Calculated properties

When GdCuPb [P6_3/mmc] is calculated with r²SCAN, the density of states at the Fermi level with spin-orbit coupling is 0.21 per eV per atom.
When Ba3CaOs2O9 [P-3m1] is calculated with r²SCAN, the nearest-neighbour Os–O distance is 1.91 angstrom, the nearest-neighbour Ca–O distance is 2.25 angstrom and the nearest-neighbour Ba–O distance is 2.88 angstrom.
When Hf5Zn4Al [P4/mmm] is calculated with r²SCAN, the interband imaginary permittivity ε″ at 0.5 eV is 54, the interband imaginary permittivity ε″ at 0.75 eV is 33, the interband imaginary permittivity ε″ at 1 eV is 24, the interband imaginary permittivity ε″ at 1.25 eV is 29, the interband imaginary permittivity ε″ at 1.5 eV is 29 and the interband imaginary permittivity ε″ at 2 eV is 26.
We ran r²SCAN on ScMnFeGe2 [I-4m2] and found that its elastic constant C11 is 132 GPa, its elastic constant C12 is 78.2 GPa, its elastic constant C13 is 60.8 GPa, its elastic constant C33 is 215 GPa, its elastic constant C44 is 57.6 GPa and its elastic constant C66 is 74.7 GPa.
When Cu6InGe [Pmm2] is calculated with r²SCAN, the CIELAB lightness is 77, the a* (CIELAB colour) is 2, the CIE b* is -7 and the chroma (C*_ab) is 7.
We ran r2SCAN + SOC on Ti2Ni2GaSb [I-42d] and found that its valence-band spin splitting Δ_v is 0.00 meV, its energy separation of the spin-split conduction bands is 0.00 meV and its k-linear conduction-band spin-splitting coefficient is 0.12 eV Å.
We ran r²SCAN on Sr3Th2NpN6 [C2/m] and found that its magnetization is 0.16 T.
When MgCdS2 [P4/mmm] is calculated with r²SCAN, the Cd 4d electron count per atom (filled states) is 10, the occupied Cd 4d band center relative to the valence band maximum is -8.01 eV, the S 3p electron count per atom (filled states) is 5.4 and the occupied S 3p band center relative to the valence band maximum is -2.47 eV.
When Sc2NbGe2 [P4/mbm] is calculated with r²SCAN, the resistivity × MFP, worst axis is 104 ×10⁻¹⁶ Ω m².
When kovdorskite (Mg2(PO4)(OH)·3H2O) is calculated with r²SCAN, the B/G is 1.80, the longitudinal sound velocity v_L is 6.45 km/s, the v_t is 3.64 km/s, the v_m is 4.05 km/s, the Debye temperature (Θ_D) is 591 K and the κ_ph,min is 1.8 W/mK.
When CoRh6Zn [C2/m] is calculated with r²SCAN, the Co 3d contribution to N(E_F) in states per eV per Co atom is 1.28, the Rh 4d contribution to N(E_F) in states per eV per Rh atom is 0.77 and the Zn 3d contribution to N(E_F) in states per eV per Zn atom is 0.020.
When Ho2Sn2O7 [Fd-3m] is calculated with GW (G₀W₀@r2SCAN) (remark: 4f levels left out), the computed E_g^dir is 5.14 eV, the QP renormalization factor Z_VBM is 0.78, the QP weight at the CBM is 0.84, the computed energy gap including spin-orbit interaction is 5.12 eV and the computed minimum direct band gap with spin-orbit coupling is 5.12 eV.
When Ti3Mn2Al [P4/mmm] is calculated with r²SCAN, the Ti 3d electron count per atom (filled states) is 2.9, the barycentre of the filled part of the Ti 3d band referenced to the Fermi energy is -1.77 eV, the Mn 3d electron count per atom (filled states) is 6.0, the barycentre of the filled part of the Mn 3d band referenced to the Fermi energy is -1.38 eV, the Al 3p electron count per atom (filled states) is 2.5 and the barycentre of the filled part of the Al 3p band referenced to the Fermi energy is -2.82 eV.
When CaCo4O8 [C2/m] is calculated with r2SCAN+U, the mean Ca Bader volume is 11.9 Å^3, the mean Co Bader volume is 6.8 Å^3 and the mean O Bader volume is 10.0 Å^3.
When CaCu3Ti4O12 [Im-3] is calculated with r²SCAN, the electron effective mass is 2.00 m₀.
We ran r2SCAN+U+rVV10 on CsMgMnCl6 [C2] and found that its mean Cs Bader volume is 38.6 Å^3, its mean Mg Bader volume is 5.5 Å^3, its mean Mn Bader volume is 9.6 Å^3 and its mean Cl Bader volume is 31.4 Å^3.